| Crystal | Space group | Functional | Mean bond length between the Mg site and its 6 nearest neighbours [Å] |
|---|---|---|---|
| monoclinic Zr₃Mg₂O₈ | C2/m | r2SCAN | 2.296 |
| monoclinic Pb₃Mg₂BaS₆ | C2/m | r2SCAN | 2.732 |